Computed values

low-density amorphous structure of InGaZnO4 at 5.24 grams per cubic centimetre, O atom (bonded to 1 In, 1 Ga and 1 Zn; 3.35 Å from the defect) at interstitial H (charge -1; as H on metal; nearest metals Zn at 1.7 Å, Zn at 1.8 Å, Zn at 2.9 Å, In at 3.0 Å and Ga at 3.6 Å) | r2SCAN (remark: not checked against measurements; a learned potential made the glass; usually not the lowest form at this charge; includes a lasting rearrangement of the glass; without the cell's charged background, about 0.2 eV higher per unit of positive charge; with the core hole its sign may differ) | initial-state contribution to the O 1s binding energy shift from the average over O atoms in the defect-free film: -0.10 eV | initial-state O 1s core-level binding energy shift relative to the same atom in the defect-free structure: 0.01 eV
a-In–Ga–Zn–O with cation ratio In:Ga:Zn = 1:3:2, O atom (bonded to 2 Ga and 1 Zn; 3.71 Å from the defect) at an O vacancy holding one H (charge -1; as H on metal; the missing O was bonded to 1 In and 2 Ga; nearest metals Ga at 1.8 Å, Ga at 2.0 Å, Ga at 2.8 Å, In at 3.0 Å and Zn at 3.3 Å) | r2SCAN (remark: not checked against measurements; a learned potential made the glass; metals trap two of the electrons, and in HSE06 such forms are almost never as stable as charge +1; includes a lasting rearrangement of the glass; without the cell's charged background, about 0.2 eV higher per unit of positive charge; with the core hole its sign may differ) | initial-state contribution to the O 1s binding energy shift from the average over O atoms in the defect-free film: 0.07 eV | initial-state O 1s core-level binding energy shift relative to the same atom in the defect-free structure: -0.39 eV